Simulation summary

trigonal HfN₂Zr₃ in P3̄m1; DFT-r2SCAN; a-axis length 6.541 Å; c-axis lattice parameter 5.236 Å
monoclinic In₂Se₄SnY in P2/m; DFT-r2SCAN; a-axis length 7.451 Å; b-axis lattice constant 4.125 Å; c-axis lattice parameter 7.524 Å
monoclinic BS₄SrY in P2₁/m, Zn incorporated on the B sublattice, 1 in 4; DFT-r2SCAN; a-axis length 6.297 Å; b-axis lattice constant 6.235 Å; c-axis lattice parameter 8.019 Å; average distance from the dopant site to its 4 nearest neighbors 2.271 Å; change in average atomic volume 2.143 %
hexagonal OSb₂Sr₂Zn₂ in P6₃/mmc, B incorporated on the Zn sublattice, 1 in 12; DFT-r2SCAN; a-axis length 4.456 Å; c-axis lattice parameter 19.57 Å; average distance from the dopant site to its nearest neighbor 1.335 Å; change in average atomic volume -0.574 %